Simulation summary

- a-Si3N4 surface bearing 4.3 NH2 groups and 4.3 NH groups per nm², full inhibitor layer of CF3C2H4SH (bound by CF3C2H4SH + NH2* → C3H4SF3* + NH3), inhibitor coverage 3.4 nm⁻² (molecules), 1.16 nm² cell: r²SCAN+rVV10 (remark: one patch of a glass that a learned potential made; the slab has a lower form; this layer may not form) widest opening diameter with the most weakly bound molecule removed 4.4 Å, fractional surface coverage by the molecules' van der Waals spheres 0.90, largest gap diameter 1.9 Å, average adsorbate height above the surface (to the top atom of each molecule) 4.1 Å
- clean Mo(110), full inhibitor layer of methanesulfonic acid (bound by MeSO3H → CH3SO3* + ½ H2), inhibitor coverage 5.9 nm⁻² (molecules), 1.54 nm² cell: r²SCAN+rVV10 widest opening diameter with the most weakly bound molecule removed 1.2 Å, fractional surface coverage by the molecules' van der Waals spheres 0.99, largest gap diameter 0.4 Å, average adsorbate height above the surface (to the top atom of each molecule) 5.0 Å
- a-WO3 with 4.1 OH/nm² (W native oxide model), full inhibitor layer of (dimethylamino)trimethylsilane (bound by SiMe3(NMe2) + H* → SiC3H9* + C2H7N), inhibitor coverage 2.7 nm⁻² (molecules), 1.46 nm² cell: r²SCAN+rVV10 (remark: one patch of a glass that a learned potential made; sensitive to the site) widest opening diameter with the most weakly bound molecule removed 5.0 Å, fractional surface coverage by the molecules' van der Waals spheres 0.82, largest gap diameter 2.3 Å, average adsorbate height above the surface (to the top atom of each molecule) 3.4 Å
- non-crystalline HfO2 with an areal fluorine density of 6.7 atoms nm⁻², full inhibitor layer of (dimethylamino)trimethylsilane (bound by SiMe3(NMe2) + F* → C2H6N* + SiC3H9F), inhibitor coverage 2.5 nm⁻² (molecules), 1.19 nm² cell: r²SCAN+rVV10 (remark: another form might fill its gaps; one patch of a glass that a learned potential made; the slab has a lower form; this layer may not form) widest opening diameter with the most weakly bound molecule removed 7.0 Å, fractional surface coverage by the molecules' van der Waals spheres 0.51, largest gap diameter 5.1 Å, average adsorbate height above the surface (to the top atom of each molecule) 1.8 Å
- wurtzite CoO(0001) with 5.7 bridging OH per nm² (a model of cobalt's native oxide), full inhibitor layer of pyridine (bound by pyridine → pyridine*), 1.40 nm² cell, 2.8 molecules per nm²: r²SCAN+rVV10 (remark: the layer with a gap isn't in its best packing; this layer may not form) widest opening diameter with the most weakly bound molecule removed 6.4 Å
- bare Co(0001), full inhibitor layer of 3-hexyne (bound by hexyne → C6H9* + ½ H2), 1.47 nm² cell, 3.4 molecules per nm²: r²SCAN+rVV10 widest opening diameter with the most weakly bound molecule removed 3.6 Å, fractional surface coverage by the molecules' van der Waals spheres 0.96, largest gap diameter 1.3 Å, average adsorbate height above the surface (to the top atom of each molecule) 5.0 Å
- bare TiN(100), full inhibitor layer of pentanenitrile (bound by BuCN → C5H8N* + ½ H2), 1.78 nm² cell, 2.8 molecules per nm²: r²SCAN+rVV10 widest opening diameter with the most weakly bound molecule removed 5.2 Å, fractional surface coverage by the molecules' van der Waals spheres 0.88, largest gap diameter 2.0 Å, average adsorbate height above the surface (to the top atom of each molecule) 5.3 Å
- amorphous SiO2 with 4.1 OH/nm², full inhibitor layer of tris(dimethylamino)(methyl)silane (bound by SiMe(NMe2)3 + H* → SiC5H15N2* + C2H7N), inhibitor coverage 1.4 nm⁻² (molecules), 1.45 nm² cell: r²SCAN+rVV10 (remark: one patch of a glass that a learned potential made; the slab has a lower form) widest opening diameter with the most weakly bound molecule removed 8.2 Å, fractional surface coverage by the molecules' van der Waals spheres 0.59, largest gap diameter 4.5 Å, average adsorbate height above the surface (to the top atom of each molecule) 4.0 Å